Formula; Space group; Method; D_calc [g/cm³]; Average nearest-neighbor distance [Å]; Lattice parameter along the a axis [Å]; Length of lattice vector c [Å]; Mean Cd-site bond distance (CN = 6) [Å]
CdHgO2; R-3m; DFT (r2SCAN); 8.604; 2.075; 3.502; 18.81; 2.322